DFT results

With PBEsol, we obtain for Hg2SSe [P3m1] (remark: doubtful) a Hill-averaged shear modulus G_H of 13.86 GPa, a Hill-averaged Young's modulus of 38.34 GPa, an elastic tensor component C11 of 73.61 GPa, an elastic tensor component C12 of 49.37 GPa, an elastic tensor component C13 of 39.66 GPa and an elastic tensor component C33 of 87.97 GPa.

With PET-OMAD-S (machine-learned potential), we obtain for the Na-Mg-Cu compound Na4MgCu [I422, #97] a Hill-averaged shear modulus G_H of 6.64 GPa, a Hill-averaged Young's modulus of 17.40 GPa, an elastic tensor component C11 of 19.13 GPa, an elastic tensor component C12 of 13.26 GPa, an elastic tensor component C13 of 9.97 GPa and an elastic tensor component C33 of 36.36 GPa.

Calculations on Be2C [Fm-3m] with LDA yield a Hill-averaged shear modulus G_H of 246.8 GPa, a Hill-averaged Young's modulus of 535.9 GPa, an elastic tensor component C11 of 600.7 GPa, an elastic tensor component C12 of 23.05 GPa and an elastic tensor component C44 of 222.2 GPa. In the lab, it shows a Young's modulus of 343.23 GPa.

Calculations on GeSi4C4Sn [P3m1, #156] with SevenNet-0 (machine-learned potential) yield a Hill-averaged shear modulus G_H of 60.78 GPa, a Hill-averaged Young's modulus of 160.2 GPa, an elastic tensor component C11 of 233.7 GPa, an elastic tensor component C12 of 93.68 GPa, an elastic tensor component C13 of 101.1 GPa and an elastic tensor component C33 of 261.7 GPa.

Calculations on cubic KCdF3 [Pm-3m] with r²SCAN yield a Hill-averaged shear modulus G_H of 23.99 GPa, a Hill-averaged Young's modulus of 64.23 GPa, an elastic tensor component C11 of 131.6 GPa, an elastic tensor component C12 of 33.66 GPa, an elastic tensor component C44 of 14.23 GPa and a Poisson's ratio (Hill) of 0.339.

With PET-OMat-S (machine-learned potential), we obtain for SrCoSO2 [P4/mmm, #123] a Hill-averaged shear modulus G_H of 21.14 GPa, a Hill-averaged Young's modulus of 58.59 GPa, an elastic tensor component C11 of 134.2 GPa, an elastic tensor component C12 of 130.5 GPa, an elastic tensor component C13 of 35.20 GPa and an elastic tensor component C33 of 127.6 GPa.

With PBE, we obtain for silver perrhenate scheelite a Hill-averaged shear modulus G_H of 4.67 GPa, a Hill-averaged Young's modulus of 13.31 GPa, an elastic tensor component C11 of 42.15 GPa, an elastic tensor component C12 of 12.71 GPa, an elastic tensor component C13 of 31.88 GPa and an elastic tensor component C33 of 50.75 GPa.

Calculations on Ni5CuSb2 (nickel copper antimonide) [Amm2, #38] with MACE-MPA-0 (machine-learned potential) yield a Hill-averaged shear modulus G_H of 50.45 GPa and a Hill-averaged Young's modulus of 135.8 GPa.